At the rev-vdW-DF2 level, the reaction Ru(CH2CHCH2)2* → Ru(CH2CHCH2)(CH2CCH2)* + H* on Ru(0001) (remark: the barrier may be far too high, as the path may not begin at the reactant's lowest pose) shows a C-H distance in the transition state (breaking bond) of 1.56 Å, a magnitude of the transition state's imaginary frequency (rigid slab) of 803 cm-1, a net Bader charge on the adsorbate in the transition state of -0.53 e and a zero-point correction to the forward barrier of -0.12 eV.